{"formula": "hexagonal Ba-Sr-Al-Sn compound Ba2Sr3Al5Sn", "sg": "P-6m2", "case": "Cd replacing Al (3-fold site), 1 in 20", "xc": "DFT (r2SCAN)", "a [Å]": 5.934, "c-axis lattice parameter [Å]": 10.96, "average nearest-neighbor distance at the 3-coordinate dopant site [Å]": 2.787, "change in cell volume per atom [%]": 0.456}
{"formula": "monoclinic silver phosphide Ag3P11", "sg": "Cm", "case": "Au replacing Ag (site 3 of 3), 1 in 6", "xc": "DFT (r2SCAN)", "a [Å]": 13.04, "b [Å]": 7.562, "c-axis lattice parameter [Å]": 6.614, "average nearest-neighbor distance at the 4-coordinate dopant site [Å]": 2.470, "change in cell volume per atom [%]": -0.903}
{"formula": "trigonal Ta8CrMo11C8N12", "sg": "P3m1", "xc": "DFT (r2SCAN)", "a [Å]": 5.827, "c-axis lattice parameter [Å]": 14.17}
{"formula": "triclinic niobium oxide Nb2O5", "sg": "P-1", "case": "Ru replacing Nb, 1 in 8", "xc": "hybrid DFT (HSE06)", "a [Å]": 3.818, "b [Å]": 3.955, "c-axis lattice parameter [Å]": 6.655, "average nearest-neighbor distance at the 6-coordinate dopant site [Å]": 1.947, "change in cell volume per atom [%]": -1.036}
{"formula": "monoclinic K2TeBr4I2", "sg": "C2/m", "xc": "hybrid DFT (HSE06)", "a [Å]": 13.68, "b [Å]": 7.798, "c-axis lattice parameter [Å]": 8.021, "ρ [g cm⁻³]": 3.643, "average nearest-neighbor distance [Å]": 2.920, "mean nearest-neighbour (NN) distance of potassium for a coordination number of 5 [Å]": 3.480}
{"formula": "tetragonal Sc-Ru-Cu compound Sc3Ru2Cu", "sg": "P4/mmm", "case": "Ni replacing Ru, 25% Ni", "xc": "DFT (r2SCAN)", "a [Å]": 3.195, "c-axis lattice parameter [Å]": 9.672, "average nearest-neighbor distance at the 14-coordinate dopant site [Å]": 2.952, "change in cell volume per atom [%]": -0.553}
{"formula": "rhombohedral indium aluminum oxide InAlO3", "sg": "R3c", "case": "Sn replacing Al, 1 in 8", "xc": "DFT (r2SCAN)", "a [Å]": 5.204, "c-axis lattice parameter [Å]": 13.49, "average nearest-neighbor distance at the 6-coordinate dopant site [Å]": 2.059, "change in cell volume per atom [%]": 3.675}
{"formula": "orthorhombic inverse perovskite Sr3SiO", "case": "P replacing O, 1 in 8", "xc": "DFT (r2SCAN)", "a [Å]": 7.265, "b [Å]": 10.24, "c-axis lattice parameter [Å]": 7.217, "average nearest-neighbor distance at the 6-coordinate dopant site [Å]": 2.804, "change in cell volume per atom [%]": 4.573}
{"formula": "monoclinic Ca-Mg-Zn-Bi compound Ca2MgZnBi4", "sg": "C2", "case": "Ga replacing Zn, 1 in 4", "xc": "DFT (r2SCAN)", "a [Å]": 6.393, "b [Å]": 6.394, "c-axis lattice parameter [Å]": 11.80, "average nearest-neighbor distance at the 8-coordinate dopant site [Å]": 3.095, "change in cell volume per atom [%]": 0.753}
{"formula": "tetragonal lithium calcium hafnium fluoride Li2CaHfF8", "sg": "I-4", "case": "Zn replacing Li (site 2 of 2), 1 in 4", "xc": "hybrid DFT (HSE06)", "a [Å]": 5.266, "c-axis lattice parameter [Å]": 10.46, "average nearest-neighbor distance at the 4-coordinate dopant site [Å]": 2.177, "change in cell volume per atom [%]": 5.079}
{"formula": "rhombohedral barium magnesium yttrium selenide Ba3MgY3Se8", "sg": "R-3m", "case": "P replacing Se (6-fold site), 1 in 16", "xc": "DFT (r2SCAN)", "a [Å]": 8.399, "c-axis lattice parameter [Å]": 22.34, "average nearest-neighbor distance at the 6-coordinate dopant site [Å]": 2.986, "change in cell volume per atom [%]": 0.113}
{"formula": "monoclinic HfSeTe", "sg": "Cm", "xc": "r²SCAN+D3(BJ)", "a [Å]": 33.45, "b [Å]": 3.861, "c-axis lattice parameter [Å]": 6.570}
{"formula": "cubic cesium potassium iridium fluoride Cs2KIrF6", "sg": "Fm-3m", "xc": "hybrid DFT (HSE06)", "a [Å]": 9.178, "ρ [g cm⁻³]": 5.251, "average nearest-neighbor distance [Å]": 2.318, "min. internuclear distance [Å]": 2.013}
{"formula": "orthorhombic BeSiN2", "sg": "Pna2_1", "case": "Ir replacing Be, 1 in 8", "xc": "hybrid DFT (HSE06)", "a [Å]": 5.029, "b [Å]": 5.820, "c-axis lattice parameter [Å]": 4.746, "average nearest-neighbor distance at the 4-coordinate dopant site [Å]": 2.078, "change in cell volume per atom [%]": 4.864}
{"formula": "enargite-type Cu3PSe4", "case": "Ag replacing Cu (site 1 of 2), 1 in 12", "xc": "DFT (r2SCAN)", "a [Å]": 7.761, "b [Å]": 6.670, "c-axis lattice parameter [Å]": 6.409, "average nearest-neighbor distance at the 4-coordinate dopant site [Å]": 2.620, "change in cell volume per atom [%]": 1.674}
{"formula": "tetragonal Hf-Zr-Ni compound Hf2ZrNi", "sg": "P4/mmm", "case": "Ti replacing Hf, 1 in 16", "xc": "DFT (r2SCAN)", "a [Å]": 3.181, "c-axis lattice parameter [Å]": 7.473, "average nearest-neighbor distance at the 4-coordinate dopant site [Å]": 2.628, "change in cell volume per atom [%]": -0.770}
{"formula": "A15 Nb3Ge", "case": "Li replacing Ge, 25% Li", "xc": "DFT (r2SCAN)", "a [Å]": 5.154, "average nearest-neighbor distance at the 12-coordinate dopant site [Å]": 2.922, "change in cell volume per atom [%]": 0.380}
{"formula": "monoclinic SnGe2SiSe8", "sg": "P2", "case": "In replacing Ge (site 2 of 2), 1 in 8", "xc": "DFT (r2SCAN)", "a [Å]": 5.924, "b [Å]": 9.828, "c-axis lattice parameter [Å]": 5.951, "average nearest-neighbor distance at the 4-coordinate dopant site [Å]": 2.587, "change in cell volume per atom [%]": -0.007}
{"formula": "monoclinic vanadium nickel telluride VNi2Te3", "sg": "P2_1/m", "xc": "r²SCAN+D3(BJ)", "a [Å]": 7.384, "b [Å]": 3.652, "c-axis lattice parameter [Å]": 9.985, "ρ [g cm⁻³]": 7.137, "average nearest-neighbor distance [Å]": 2.493, "interaxial angle β in the conventional cell [degrees]": 107.7}
{"formula": "rhombohedral Sn2Ge3SiN8", "sg": "R3m", "xc": "DFT (r2SCAN)", "a [Å]": 5.945, "c-axis lattice parameter [Å]": 14.74}
{"formula": "CdZn2Te3", "sg": "C2221", "xc": "DFT (r2SCAN)", "a [Å]": 6.280, "b [Å]": 18.71, "c-axis lattice parameter [Å]": 6.261}
{"formula": "Cr3Si-type Ti3Pt", "case": "Ir replacing Ti, 1 in 24", "xc": "DFT (r2SCAN)", "a [Å]": 5.010, "average nearest-neighbor distance at the 14-coordinate dopant site [Å]": 2.893, "change in cell volume per atom [%]": -0.725}
{"formula": "tetragonal Zn2SnSiAs4", "sg": "I-4", "xc": "DFT (r2SCAN)", "a [Å]": 5.740, "c-axis lattice parameter [Å]": 11.34}
{"formula": "ScNbGe", "sg": "I4/mmm", "xc": "DFT (r2SCAN)", "a [Å]": 3.895, "c-axis lattice parameter [Å]": 14.93}
{"formula": "vanadium tin selenide VSnSe4", "case": "isolated sheet", "xc": "DFT (r2SCAN)", "a [Å]": 3.621, "b [Å]": 12.75, "thickness between the outermost atoms [Å]": 3.240}
{"formula": "tetragonal La-Ag-Al compound LaAg2Al2", "sg": "P4/nmm", "xc": "DFT (r2SCAN)", "a [Å]": 4.447, "c-axis lattice parameter [Å]": 10.80}
{"formula": "monoclinic GeBi4S7", "sg": "Cm", "xc": "r²SCAN+rVV10", "a [Å]": 13.10, "b [Å]": 3.954, "c-axis lattice parameter [Å]": 11.89}
{"formula": "Pd4Au3Sn2", "sg": "C2/m", "xc": "DFT (r2SCAN)", "a [Å]": 8.661, "b [Å]": 4.170, "c-axis lattice parameter [Å]": 8.666, "ρ [g cm⁻³]": 13.64, "average nearest-neighbor distance [Å]": 2.772, "interaxial angle β in the conventional cell [degrees]": 102.8}
{"formula": "monoclinic Gd2GeO5", "sg": "P2_1/c", "case": "Na replacing Ge, 1 in 4", "xc": "DFT (PBEsol)", "a [Å]": 9.490, "b [Å]": 7.086, "c-axis lattice parameter [Å]": 6.592, "average nearest-neighbor distance at the 4-coordinate dopant site [Å]": 2.276, "change in cell volume per atom [%]": -0.986}
{"formula": "tetragonal Zr2PdNiCu2In2", "sg": "P-4m2", "case": "Co replacing Ni, 1 in 4", "xc": "DFT (PBEsol)", "a [Å]": 4.482, "c-axis lattice parameter [Å]": 6.420, "average nearest-neighbor distance at the 8-coordinate dopant site [Å]": 2.721, "change in cell volume per atom [%]": -0.025}
{"formula": "monoclinic Sc-Ni-Zn compound Sc3NiZn2", "sg": "C2/m", "case": "Pd replacing Ni, 1 in 4", "xc": "DFT (r2SCAN)", "a [Å]": 4.658, "b [Å]": 13.85, "c-axis lattice parameter [Å]": 3.285, "average nearest-neighbor distance at the 8-coordinate dopant site [Å]": 2.837, "change in cell volume per atom [%]": 1.181}
{"formula": "Sr3Sn2O7", "sg": "Cmcm", "case": "Si substituting for Sn, 12.5% Si", "xc": "hybrid DFT (HSE06)", "a [Å]": 20.37, "b [Å]": 5.718, "c-axis lattice parameter [Å]": 5.664, "average nearest-neighbor distance at the 6-coordinate dopant site [Å]": 1.854, "change in cell volume per atom [%]": -2.738}